Computed values

Task: estimate the MACE-MPA-0 (machine-learned potential) result for Nb2Pt3Co3 (space group P-4m2).
Answer: formation energy from the elements -0.38 eV per atom